Calculated properties

r2SCAN+rVV10//rev-vdW-DF2 run on reaction C6H6* → cyclo[CCHCHCHCHCH]* + H* on Si/Ti-terminated C54-TiSi2(131) (axes a < b < c) (remark: the same calculation in rev-vdW-DF2 missed its lab check) finished: activation energy (Ea) relative to the adsorbed reactant state = 1.45 eV, energy of the activated complex relative to the reactant in the gas phase = -0.02 eV
r2SCAN+rVV10 run on bare a-Al2O3, etch step CF4(g) → CF3 (on 1 Al and 1 O) + F (on 1 Al) (CF4 breaking its C-F bond), 1.11 nm² cell (remark: one patch of a glass that a learned potential made; charges from the smooth valence density) finished: Σq_Bader (gas-derived atoms, TS) = -0.21 e, total Bader charge Q of the gas-derived atoms in the adsorbed-product structure = -0.32 e
HSE06 on r2SCAN geometries run on amorphous In-Ga-Zn oxide (In:Ga:Zn = 2:1:2), O atom (bonded to 4 In; 3.75 Å from the defect) at an O vacancy (charge +2; the missing O was bonded to 1 In, 1 Ga and 1 Zn; nearest metals Zn at 2.7 Å, Zn at 2.7 Å, Ga at 2.8 Å, In at 3.1 Å and Ga at 3.6 Å) (remark: such values missed their lab check; a learned potential made the glass; includes a lasting rearrangement of the glass) finished: ¹⁷O quadrupole coupling constant (C_Q) = -3.57 MHz
r2SCAN ΔSCF run on amorphous In-Ga oxide (In:Ga = 1:5), In atom (with a share of the trapped electrons; neighbours O at 2.16, 2.16, 2.22 and 2.35 Å; nearest metal Ga at 2.66 Å; 5.17 Å from the defect) at interstitial H (charge -1; as a hydroxyl; nearest metals Ga at 2.5 Å, In at 2.7 Å, Ga at 2.7 Å, Ga at 2.9 Å and Ga at 2.9 Å) (remark: not checked against measurements; a learned potential made the glass; metals trap two of the electrons, and in HSE06 such forms are almost never as stable as charge +1; without the cell's charged background, about 0.2 eV higher per unit of positive charge) finished: ΔBE(In 3d) relative to the In mean in the defect-free film = -0.36 eV
HSE06 hybrid DFT run on monoclinic O2Zr, Si–Ge defect pair (SiZr–GeZr), charge +1, spin 1/2, about C1 symmetry, nucleus: Ge with 5 O at 1.80 to 1.93 Å, part of the defect, 4.77 Å from the atom with the most spin finished: ⁷³Ge quadrupolar coupling constant = -23.0 MHz, EFG asymmetry parameter η = 0.13, net spin within the atom's Voronoi cell = 0.000 electrons
ωB97M-V//ωB97X-D3(BJ) run on gas-phase oxidative addition NbHCp2 + SiH2Cl2 → NbH2(SiHCl2)Cp2 (remark: this method missed its lab check on transition metals' reaction enthalpies) finished: enthalpy change of the reaction at 298 K = -158.5 kJ mol⁻¹, Gibbs free energy of the products relative to the reactants at 100 °C and 1 bar = -83.2 kJ mol⁻¹, Gibbs free energy of the products relative to the reactants at 200 °C and 1 bar = -62.9 kJ mol⁻¹, Gibbs free energy of the products relative to the reactants at 300 °C and 1 bar = -42.6 kJ mol⁻¹, Gibbs free energy of the products relative to the reactants at 400 °C and 1 bar = -22.5 kJ mol⁻¹
r2SCAN meta-GGA run on B2Ta (space group P6/mmm), vacancy-assisted Nb migration, on Ta's site, paired with a vacancy of Ta finished: Q_Bader(Nb), lowest-energy state = 1.39 e, local magnetic moment on Nb in the most stable configuration = 0 μ_B, relaxation volume Ω_rel of the lowest-energy state = -4.0 Å³, d_min(Nb-B) in the lowest-energy configuration = 2.44 Å, d_min(Nb-Ta) in the lowest-energy configuration = 3.09 Å
harmonic transition-state theory on rev-vdW-DF2 run on *HCOOH → *CHOH + *O on Mo(110) predosed with iodine to 5.3 atoms nm⁻², 1.12 nm² cell (remark: this method missed its lab check on clean surfaces' barriers; any barrier to entering the layer is left out) finished: log10 of the reactive uptake coefficient at 300 °C, excluding site blocking by the layer = 0.0